At the hybrid DFT (HSE06) level, O4 Ti1 V1 (Pmmm, no. 47) shows a largest spin moment on one atom of 1.046 μB.

According to r²SCAN+D3(BJ)-ATM, Ca1 O1 S1 (Imm2, no. 44) has a hole mass (harmonic mean over directions) of 1.202 m_e.

At the hybrid DFT (HSE06) level, Cs2 I5 Sc1 (P4/mmm, no. 123) (+0.75% axial strain in the [001] direction) shows a volume of 52 Å³ per atom.

According to DFT (PBEsol), Ni7Sn (Fm-3m) has a formation energy of -0.1 eV per atom.

At the rSCAN level, CrPt6P (P4/mmm) shows a density of states within about 0.2 eV of the Fermi level of 0.965 states/eV per atom, a spin polarisation near the Fermi level of 35.68 % and a largest spin moment on one atom of 3.094 μB.

At the DFT (r2SCAN) level, O7 Sr3 Ti2 (Imm2, no. 44) (in the unit cell of Ca3Ti2O7) shows a hole mass (harmonic mean over directions) of 1.337 m_e.

According to DFT (r2SCAN), Nb3 Ni2 (P6_3/mmc, no. 194) (strained +1.12% in shear between [11-20] and [0001]) has a density of states within about 0.2 eV of the Fermi level of 1.107 states/eV per atom, an energy relative to the unstrained cell of 0.476 meV/atom and a shear stress of 0.813 GPa.

At the DFT (r2SCAN) level, CsKTi2O12I2 (C2) (+2.4% biaxial strain in the (001) plane) shows a volume of 17 Å³ per atom.

According to TASK, C10H10Ru (Pnma, no. 62) has a hole mass (harmonic mean over directions) of 5.838 m_e.

At the HSEsol+SOC level, NaBa4Ta3O12 (Im-3m) (+1.5% shear strain between [110] and [001]) shows a theoretical smallest direct gap of 4.451 eV.

At the DFT (PBEsol) level, Al2 O5 Ti1 (Pnnm, no. 58) (in the unit cell of Al2SiO5) shows a mean electron effective mass of 1.94 electron masses.

At the PET-OMat-S (machine-learned potential) level, Ta2Co3Ir (R-3m) shows a bulk modulus of 245 GPa.